Calculated properties

Zn3N2O8 (P21/c) by DFT (PBEsol) -> lowest optical phonon at the zone centre (negative if imaginary) -52.55 cm⁻¹
AuInBr4 (C2/m) by PBE+D3(BJ) -> lowest optical phonon at the zone centre (negative if imaginary) -57.62 cm⁻¹
hexagonal La2O3 (P-3m1), uniaxially strained by +1% along [0001] by DFT (PBE) -> lowest optical phonon at the zone centre (negative if imaginary) 96.21 cm⁻¹, mean electronic relative permittivity 4.739, long-wavelength refractive index (mean over directions) 2.177, birefringence (extraordinary less ordinary index) -0.035 [experiment: unstrained La2O3 (P-3m1): electronic permittivity = 4 (from refractive index squared), refractive index = 1.89 (at 2000 nm)]
MgS2 (R-3m) by DFT (PBEsol) -> lowest optical phonon at the zone centre (negative if imaginary) 161.3 cm⁻¹
KLaMoO4 (P4/nmm) by DFT (PBEsol) -> lowest optical phonon at the zone centre (negative if imaginary) 52.71 cm⁻¹
TaWC2 (P4/mmm) by r2SCAN meta-GGA -> lowest optical phonon at the zone centre (negative if imaginary) 111.4 cm⁻¹
Al4AsSb3 (P-4m2) by PET-MAD-S 1.6 (machine-learned potential) -> lowest optical phonon at the zone centre (negative if imaginary) 61.52 cm⁻¹
SnGeSi4 (P3m1), uniaxial [1-100] strain of +1.5%, laterally clamped by MACE-MPA-0 (machine-learned potential) -> lowest optical phonon at the zone centre (negative if imaginary) 69.37 cm⁻¹